Computed values

Q: What does r2SCAN+U+rVV10 give for CrIn$_{4}$Cl$_{7}$ in C2/m?
A: The electrons per atom (filled shells, In 5s) is 1.7, the band centre from the Fermi level (filled shells, In 5s) is -3.42 eV, the electrons per atom (filled shells, In 5p) is 1.0, the electrons per atom (filled shells, Cr 3d) is 4.5, the band centre from the Fermi level (filled shells, Cr 3d) is -3.28 eV and the electrons per atom (filled shells, Cl 3p) is 5.4.